Within AM05, orthorhombic ZnSb in Pbca is found to have an elastic constant C33 of 94.4 GPa, an elastic constant C44 of 20.1 GPa and an elastic constant C66 of 33.6 GPa. cubic RbBH4 in F-43m was studied in LAK, where its formation energy equals -0.49 eV per atom. When RbBH4 (face-centred cubic, Fm-3m) is measured, the formation enthalpy is -59 kcal/mol (298 K). KZn4(BO3)3 in P2/c (on the r2SCAN structure) was studied in CAM-B3LYP, where its theoretical band gap equals 7.95 eV. Within vdW-DF2, orthorhombic perovskite terbium scandate is found to have a formation energy of -3.89 eV per atom.